Calculated properties

Within r2SCAN meta-GGA, the fcc Rh(111) / 7 atomic planes of N-terminated WC-type TaN(0001) / fcc Rh(111) junction (listed from the bottom up, matched at 16:13:16 surface cells, strained by up to 1%, each crystal's close-packed rows turned from the last one's by 14° then 14°, the two leads twinned) (remark: an idealized interface) is found to have an areal Bader charge density of the bottom Rh of 3.9 e/nm², a net Bader charge per unit area of the TaN of -7.7 e/nm² and a σ_Bader(Rh, top) of 3.9 e/nm².